1. IrPS (P213), Br on S's site: DD-RSH-CAM (+1/0) defect level above the top of the valence band 2.20 eV, (+1/0) defect level below the bottom of the conduction band 0.32 eV, (0/-1) defect level above the top of the valence band 2.52 eV, (0/-1) defect level below the bottom of the conduction band 0.01 eV
2. RuNiSrO6(001) surface (C2), terminated by a half-occupied layer of Sr over 3 O: r2SCAN+U Δz of surface Sr (positive away from the slab center) -0.49 Å
3. CaCo (R-3m): r2SCAN+rVV10 calculated bandgap 0.00 eV
4. bismuth disulfide (BiS2) (C2/m), (31-2) facet, terminated by S over S and S: r2SCAN+rVV10 E_surf 0.47 J m-2
5. AgCuZnSnTe4 (I-4), Mg on Cu's site: HSE06 hybrid DFT (+1/0) defect level above the top of the valence band 0.44 eV, (+1/0) defect level below the bottom of the conduction band 0.00 eV
6. GaY6Te5(010) surface (C2/m), terminated by Te over Te and 2 Y: r2SCAN+rVV10 WF 2.97 eV
7. Co3Y2Si5(021) surface (Ibam), terminated by Co3Y2Si5 over Co3Y2Si5: r2SCAN meta-GGA site-projected magnetic moment of the outermost Co atoms 0.36 μB
8. aluminum monotelluride (AlTe) (P6_3/mmc): r2SCAN+rVV10 electron affinity E_EA of the free-standing monolayer 3.49 eV, layer thickness d (between outermost atomic centres) 5.09 Å, layer strain upon isolation from the bulk 0.0 %, centre-to-centre layer separation in the crystal 8.70 Å, shortest interlayer contact 4.30 Å